formula  symmetry  system  theory  remark  substitution energy [eV]
Ti3AlC (titanium aluminum carbide)  No. 166  Cr_{Al} defect, 1/7 substitution  HSE06 hybrid DFT  -  2.71
Al2MgO4 spinel  -  Sn_{Mg} defect, 1/8 substitution  PET-MAD-S 1.6 (machine-learned potential)  -  6.31
intermetallic TiNbCo4Ag2  No. 115  W_{Nb} defect, 1/4 substitution  r2SCAN meta-GGA  doubtful  1.15
A15 Mo3Pt  Pm-3n  Pd substituting for Pt, 1 in 8  r²SCAN+SOC  -  0.83
Cr3C2 (chromium carbide)  No. 63  Sb_{Cr} defect (site 1 of 2), 1/18 substitution  BEEF-vdW  doubtful: it includes the strain energy of another functional's geometry  6.07
ScCo2ZnGe2 (scandium cobalt zinc germanide)  No. 164  Al_{Co} defect, 1/12 substitution  DFT-LDA  doubtful: it includes the strain energy of another functional's geometry  1.02
TaS2 (tantalum sulfide)  No. 166  Nb_{Ta} defect, 1/8 substitution  r²SCAN+D3(BJ)  -  0.00
NbPt2  Immm  Bi substituting for Nb, 1 in 9  r²SCAN+SOC  doubtful: it includes the strain energy of another functional's geometry  3.69